Q: What does PET-OMat-S (machine-learned potential) give for Ti2FeCo9 (space group P4/mmm)?
A: The bulk modulus B is 154 GPa.

Q: What does PBEsol give for Y2Fe2O5 (space group P42/m)?
A: The bulk modulus B is 171 GPa.

Task: estimate the PBEsol result for Ge4SSe3 (space group P4/mmm).
Answer: bulk modulus B 68 GPa

Q: What does PET-OMat-S (machine-learned potential) give for Cu2ZnGeS3Te (space group Aem2)?
A: The bulk modulus B is 64 GPa.

Task: estimate the PET-OMat-S (machine-learned potential) result for iron cobalt selenide (Fe4CoSe8) (space group C2/m).
Answer: bulk modulus B 66 GPa

Task: estimate the r²SCAN+D3(BJ) result for chlorothiazide form I (C7H6ClN3O4S2).
Answer: bulk modulus B 18 GPa

Q: What does SevenNet-l3i5 (machine-learned potential) give for manganese iron silicide (Mn2FeSi) (space group F-43m)?
A: The bulk modulus B is 225 GPa.

Q: What does PET-OMat-S (machine-learned potential) give for Zr5In2Cd (space group I4/mmm)?
A: The bulk modulus B is 92 GPa.

Q: What does GAM give for Cs2InF5 (space group P4/mmm)?
A: The bulk modulus B is 19 GPa.

Task: estimate the r2SCAN result for cesium tellurate (space group I4/mmm).
Answer: bulk modulus B 44 GPa

Task: estimate the SevenNet-l3i5 (machine-learned potential) result for calcium cadmium oxide (Ca2CdO3) (space group C2/c).
Answer: bulk modulus B 108 GPa

Task: estimate the SevenNet-0 (machine-learned potential) result for Sr4Si3O10 (space group I4/mmm).
Answer: bulk modulus B 152 GPa

Task: estimate the MACE-MPA-0 (machine-learned potential) result for the Pt-Cd-Al compound Pt4Cd3Al (space group I4/mmm).
Answer: bulk modulus B 149 GPa

Task: estimate the PET-OMAD-S (machine-learned potential) result for iridium rhodium telluride (Ir2RhTe8) (space group P-1).
Answer: bulk modulus B 76 GPa

Task: estimate the EAM (force field) result for the Au-Cu compound Au4Cu (space group I4/mmm).
Answer: bulk modulus B 154 GPa

Task: estimate the r2SCAN result for cadmium lanthanum manganese oxide (CdLa2MnO6) (space group R-3).
Answer: bulk modulus B 151 GPa